Computed values

Within r²SCAN, the (112) surface of NiSO4 (space group Cmcm) is found to have an IP of 7.75 eV.
The (100) surface of MgAl2Se4 (space group I-4) was studied in r2SCAN+rVV10, where its specific surface energy equals 0.73 J/m².
Mg8Hg3MoS12 (space group P1, no. 1) was studied in r²SCAN, where its bulk elastic modulus equals 56 GPa.
Within r2SCAN+rVV10, ScPtGe (space group Pnma, no. 62) is found to have a ρ of 10.07 g/cc, an E_compound − E_competing phases of -87 meV/atom, a cohesive energy per atom of 5.95 eV/atom and a N(EF) of 0.36 per eV per atom.
Within HSE06+D3, SnP2S6 (space group R3, no. 146) is found to have a total magnetic moment per atom of 0.00 μB per atom.
Within the study of doping limits (r2SCAN, against HSE06's band edges), Lu2MgSe4 (space group Fd-3m) is found to have an n-type Fermi-level pinning position below the conduction band edge of -0.73 eV, an E_pin(p-type) − E_VBM of 0.02 eV and a minimum of the electron and hole doping limits of -0.73 eV.
Within r2SCAN+D4, the (11-26) surface of Ga2S3 (space group R-3m) (remark: perhaps lowered by a distortion) is found to have a specific surface energy of 0.34 J/m².
Within RPBE, the (001) super-Cmcm InSb surface (remark: relaxed again to a c axis 6% longer than its try's) is found to have an E_ads(H) from RPBE of 0.50 eV, a *OH adsorption energy ΔE from RPBE of 0.36 eV and a RPBE-calculated ΔE_ads(H) − ΔE_ads(OH) of 0.14 eV.
the (130) Ni5Si2 surface (space group Cccm, no. 66) was studied in BEEF-vdW, on RPBE's structures, where its H adsorption energy (BEEF-vdW) equals -0.59 eV, its S adsorption energy (BEEF-vdW) equals -1.72 eV and its E_ads(H) − E_ads(S) (BEEF-vdW) equals 1.12 eV.
Within HSE, Pb3Fe2Te2O12 (space group Cc, no. 9) is found to have a maximum local magnetic moment of 4.03 μ_B, a volume magnetization μ0M of 0.00 T and an energy change from FM to the most stable non-FM ordering of -38 meV per magnetic atom.
Within r²SCAN, RuBe16Sn8Ge7As32 (space group P-4, no. 81) is found to have a total magnetic moment per atom of 0.00 μB per atom.
Within r²SCAN, NaCu4S4 (space group P-3m1) is found to have a volume per atom of 16.8 Å^3/atom.
Within r2SCAN+rVV10, without spin-orbit coupling, averaged at 300 K, over all directions, Cd3ZnSe4 (space group I-42m, no. 121) is found to have a mean hole effective mass mh* of 0.74 m₀.
HgZn7Ta8O28 (space group C2, no. 5) was studied in r2SCANh, where its calculated minimum direct band gap equals 4.32 eV, its calculated fundamental gap including spin–orbit effects equals 4.30 eV, its ρ equals 7.10 g/cc and its E_compound − E_competing phases equals 102 meV/atom.
SrCu2GeS4 (space group P3221, no. 154) was studied in r2SCAN, of the electrons alone, at long wavelengths, where its n equals 2.637 and its birefringence equals 0.007.
Os2Ge3 (space group P-4c2, no. 116) was studied in HSE, where its calculated minimum direct band gap equals 1.37 eV.
Na_{i} in Sr7W4O19 (space group C2/m, no. 12) was studied in r2SCAN, against HSE06's band edges, where its donor CTL below the CB minimum equals 0.58 eV and its deepest defect level measured from the nearest band edge equals 0.58 eV.
the (21-31) Mg6GaGe2 surface (space group P-62m, no. 189) was studied in r²SCAN, where its specific surface energy equals 0.80 J/m².
Co3Al2Si3O12 garnet was studied in r2SCAN+U, where its shear modulus μ equals 95 GPa and its Young's modulus (Y) equals 244 GPa.
Within HSE, Ga4SnSb2Te (space group I-42m, no. 121) is found to have a calculated minimum direct band gap of 0.77 eV.
Within r2SCAN+rVV10, the (111) CaTlBi2 surface (space group P4/mmm, no. 123) is found to have a work function of 3.68 eV.
Within PET-MAD, on structures that it relaxed and DFT didn't, the (100) Ba3Nb4O12 surface (space group Im-3m, no. 229) (remark: on the Ba3O4 side of (100), O next to Ba, H to O) is found to have a MLIP energy of adjacent coadsorbed H2O fragments (MLIP-relaxed structures) of -0.90 eV.
Co3Ge2 (space group R-3m, no. 166) was studied in r²SCAN, where its bulk elastic modulus equals 153 GPa.
Within r²SCAN, the (010) Pr5Eu surface (space group Cmmm, no. 65) is found to have a r2SCAN molecular adsorption energy of H2 of -0.30 eV.